{"compound": "trigonal ordered HfSe1.5Te0.5", "space_group": "P3m1", "system": "neutral Hf vacancy (VHf) (site 3 of 4), 36-atom cell, from the pure elements", "method": "MACE-MPA-0 (machine-learned potential)", "remark": "doubtful: it includes the strain energy of another functional's geometry", "defect formation enthalpy ΔHf [eV]": 4.6}
{"compound": "In2Ga2BAs5", "space_group": "Cm", "system": "neutral In interstitial, 50-atom cell, from the pure elements", "method": "r2SCAN+D3(BJ)-ATM", "remark": "doubtful: it includes the strain energy of another functional's geometry", "defect formation enthalpy ΔHf [eV]": 1.8}
{"compound": "hexagonal W2VCN2", "space_group": "P-6m2", "system": "neutral vanadium vacancy (Vac_{V}), 24-atom cell, from the pure elements", "method": "PET-OMat-S (machine-learned potential)", "defect formation enthalpy ΔHf [eV]": 2.3}
{"compound": "monoclinic Sn2Ge4SeTe5", "space_group": "Pm", "system": "neutral Te-on-Ge antisite defect (TeGe) (next to 1 Se and 5 Te), 48-atom cell, from the pure elements", "method": "PET-OMAD-S (machine-learned potential)", "defect formation enthalpy ΔHf [eV]": 0.8}
{"compound": "MgNbPd6", "space_group": "P4/mmm", "system": "neutral Mg-on-Nb antisite, 32-atom cell, from the pure elements", "method": "BEEF-vdW", "remark": "doubtful: it includes the strain energy of another functional's geometry", "defect formation enthalpy ΔHf [eV]": 0.0}
{"compound": "hexagonal Ga3Ti10As3", "space_group": "P-62m", "system": "neutral Ti self-interstitial (Ti_{i}), 48-atom cell, from the pure elements", "method": "r2SCAN+SOC", "remark": "doubtful: it includes the strain energy of another functional's geometry", "defect formation enthalpy ΔHf [eV]": 2.7}
{"compound": "YZr2Zn", "space_group": "P4mm", "system": "neutral Zn vacancy, 32-atom cell, from the pure elements", "method": "r2SCAN meta-GGA", "defect formation enthalpy ΔHf [eV]": 1.4}
{"compound": "hexagonal AlAg6Mg", "space_group": "P-6m2", "system": "neutral N interstitial (N_{i}), 24-atom cell, from the pure elements", "method": "DFT (PBEsol)", "defect formation enthalpy ΔHf [eV]": 1.2}